Computed values

As measured, PbSe (halite, Fm-3m) has a band gap of 0.27 eV.
Q: What does N12 give for rhombohedral PbSe in R3m, no. 160?
A: The calculated band gap is 1.42 eV.